First-principles data

triclinic C$_{24}$H$_{20}$N$_4$O$_4$ (No. 2) was studied in r2SCAN+rVV10, where its elastic stiffness constant C$_{45}$ equals 7.1 GPa, its elastic stiffness constant C$_{46}$ equals -1.7 GPa and its elastic stiffness constant C$_{56}$ equals -0.9 GPa. orthorhombic Sr$_3$Pt$_2$Sn$_3$ (No. 63) was studied in r²SCAN, where its elastic stiffness constant C$_{11}$ equals 105 GPa, its elastic stiffness constant C$_{12}$ equals 43.7 GPa, its elastic stiffness constant C$_{13}$ equals 46.6 GPa, its elastic stiffness constant C$_{22}$ equals 66.9 GPa, its elastic stiffness constant C$_{23}$ equals 35.2 GPa and its elastic stiffness constant C$_{33}$ equals 85.6 GPa. syngenite K$_2$Ca(SO$_4$)$_2$·H$_2$O was studied in r²SCAN, where its elastic stiffness constant C$_{11}$ equals 75.2 GPa, its elastic stiffness constant C$_{12}$ equals 33.7 GPa, its elastic stiffness constant C$_{13}$ equals 16.5 GPa, its elastic stiffness constant C$_{22}$ equals 82.1 GPa, its elastic stiffness constant C$_{23}$ equals 22.4 GPa and its elastic stiffness constant C$_{33}$ equals 60.2 GPa. Within r²SCAN, orthorhombic V$_{12}$IrSn$_3$ (No. 47) is found to have an elastic stiffness constant C$_{11}$ of 275 GPa, an elastic stiffness constant C$_{12}$ of 80.0 GPa, an elastic stiffness constant C$_{13}$ of 71.6 GPa, an elastic stiffness constant C$_{22}$ of 273 GPa, an elastic stiffness constant C$_{23}$ of 65.8 GPa and an elastic stiffness constant C$_{33}$ of 282 GPa.